Simulation summary

Formula & Symmetry & Case & Functional & Remark & Formation energy [eV] \\
\hline
HfTiSSe$_{3}$ & - & neutral Ti$_{Hf}$ in a sheet, 36-atom supercell, elemental reference states & LDA & doubtful: it includes the strain energy of another functional's geometry & 0.7 \\
MoIr$_{6}$Rh & P$\bar{6}$m2 & neutral Rh$_{Ir}$ (site 1 of 2), 24-atom supercell, elemental reference states & HSE06 & doubtful: it includes the strain energy of another functional's geometry & 0.0 \\
Ga$_{5}$Al$_{2}$As$_{7}$ & I$\bar{4}$m2 & neutral V$_{As}$ (site 1 of 4), 28-atom supercell, elemental reference states & r2SCAN & doubtful: it includes the strain energy of another functional's geometry & 3.3 \\
Zr$_{4}$InC$_{2}$S & P$\bar{6}$m2 & neutral S$_{C}$, 32-atom supercell, elemental reference states & MS0 & doubtful: it includes the strain energy of another functional's geometry & -0.3 \\
Pd$_{2}$CuSn & P4/mmm & neutral V$_{Sn}$, 32-atom supercell, elemental reference states & PET-OMat-S (machine-learned potential) & - & 1.8 \\
AgGa$_{7}$ & Fm$\bar{3}$m & neutral H$_{i}$, 32-atom host supercell, Ag-rich regime & optPBE-vdW & doubtful: it includes the strain energy of another functional's geometry & 0.9 \\
HfTiS$_{2}$Se$_{2}$ & C2/m & neutral Hf$_{Ti}$, 36-atom supercell, elemental reference states & r2SCAN-L & doubtful: it includes the strain energy of another functional's geometry & -0.7 \\
Mg3ZnO4 & Imm2 & neutral Cu interstitial, 32-atom cell, from the pure elements & PET-OMat-S (machine-learned potential) & - & 4.9 \\
Eu$_{2}$O$_{2}$S & P$\bar{3}$m1 & neutral Cu$_{i}$, 30-atom supercell, elemental reference states & r2SCAN & - & 0.0 \\
MgPd4Zn3 & P4/mmm & neutral Pd-on-Zn antisite (site 2 of 3), 32-atom cell, from the pure elements & SevenNet-l3i5 (machine-learned potential) & - & 0.2 \\
TaSn$_{3}$S$_{2}$Se$_{6}$ & P3m1 & neutral V$_{Se}$ (site 1 of 6), 48-atom supercell, elemental reference states & r2SCAN+D3(BJ) & - & 2.0 \\
TiRuAl$_{2}$ & F$\bar{4}$3m & neutral V$_{Al}$ (next to 4 Al and 4 Ti), 32-atom supercell, elemental reference states & PBEsol & doubtful & 1.3 \\
Zn3PBrI2 & Pm & neutral I vacancy (3-fold site), 28-atom cell, from the pure elements & PBEsol & - & 3.1 \\
HfZr$_{3}$CN$_{3}$ & Pm$\bar{3}$m & neutral V$_{N}$, 32-atom supercell, elemental reference states & AM05 & doubtful: it includes the strain energy of another functional's geometry & 3.4 \\
NbTe$_{5}$ & Cmcm & neutral V$_{Te}$ (6-fold site), 36-atom host supercell, Nb-rich regime & r2SCAN+rVV10 & doubtful: it includes the strain energy of another functional's geometry & 0.2 \\
Sc$_{5}$Ir$_{3}$ & P6$_{3}$/mcm & neutral V$_{Ir}$, 32-atom host supercell, Sc-rich regime & MACE-MPA-0 (machine-learned potential) & - & 0.1 \\
Ti$_{5}$Ru$_{6}$Zn & Immm & neutral V$_{Ru}$ (next to 6 Ru, 6 Ti and 2 Zn), 24-atom supercell, elemental reference states & r2SCAN+SOC & doubtful: it includes the strain energy of another functional's geometry & 2.3 \\
BaNi$_{2}$Cu$_{3}$ & Cmcm & neutral O$_{i}$, 24-atom supercell, elemental reference states & r2SCAN & - & -2.8 \\
Mg$_{12}$PdIn$_{3}$ & P4/mmm & neutral V$_{Mg}$ (site 2 of 5), 32-atom supercell, elemental reference states & r2SCAN & - & 0.8 \\
La8Sn5Te & I-4 & neutral Sn-on-La antisite (site 1 of 2), 28-atom cell, from the pure elements & HSE06 & doubtful: it includes the strain energy of another functional's geometry & 1.4 \\
Nb$_{2}$PtSi$_{2}$ & C2/m & neutral V$_{Pt}$, 30-atom supercell, elemental reference states & HSE06 & doubtful: it includes the strain energy of another functional's geometry & 2.1 \\
TaCu$_{2}$Al & P4mm & neutral V$_{Al}$, 32-atom supercell, elemental reference states & PET-MAD-S 1.6 (machine-learned potential) & - & 2.5 \\
Hf$_{5}$Zn$_{3}$ & P4/mmm & neutral V$_{Zn}$ (8-fold site), 32-atom host supercell, Hf-rich regime & MS-B86bl & doubtful: it includes the strain energy of another functional's geometry & 1.1 \\
La$_{2}$NiPtO$_{6}$ & C2/m & neutral Pt$_{La}$, 30-atom supercell, elemental reference states & r2SCAN+rVV10 & not the ground state; doubtful: it includes the strain energy of another functional's geometry & 10.2 \\
La$_{9}$AlSn$_{2}$ & P4/mmm & neutral Al$_{Sn}$, 24-atom supercell, elemental reference states & r2SCAN+SOC & doubtful: it includes the strain energy of another functional's geometry & 1.3 \\
Ti$_{2}$NbRu$_{6}$Al$_{3}$ & P$\bar{3}$m1 & neutral Nb$_{Ru}$ (next to 4 Al, 3 Nb and 1 Ti), 36-atom supercell, elemental reference states & r2SCAN & - & 1.8 \\
Y2Pt3ZnGa4 & P-4m2 & neutral Y vacancy, 30-atom cell, from the pure elements & r2SCAN & - & 4.2 \\
Hf$_{3}$Zr$_{3}$C$_{2}$N$_{4}$ & P3m1 & neutral V$_{Zr}$ (site 3 of 3), 36-atom supercell, elemental reference states & r2SCAN+SOC & doubtful: it includes the strain energy of another functional's geometry & 4.8 \\
Co$_{4}$B$_{3}$ & C2/c & neutral Co$_{B}$ (9-fold site), 42-atom host supercell, B-rich regime & r2SCAN & - & 3.5 \\
Sr4Zr4O11 & P1 & neutral Zr vacancy (site 3 of 4), 38-atom cell, from the pure elements & MACE-MPA-0+D3(BJ) (machine-learned potential) & - & 1.6 \\
Ba$_{2}$La$_{2}$CoTe$_{2}$O$_{12}$ & R$\bar{3}$ & neutral V$_{O}$ (next to 1 Te), 38-atom supercell, elemental reference states & r2SCAN & - & 2.7 \\
CdZn$_{5}$S$_{6}$ & R3 & neutral Li$_{i}$, 24-atom supercell, elemental reference states & r2SCAN & - & 1.2 \\